Simulation summary

| Compound | Symmetry | Case | Theory | Result |
|---|---|---|---|---|
| Ni₂AuSn₂ | P3m1 | pressurized to 3 GPa | r2SCAN | cell volume per atom 16.5 Å³/atom |
| CsAuHgTe₂ | Cmme | - | mTASK | orientationally averaged effective hole mass (harmonic average) 0.648 m_e |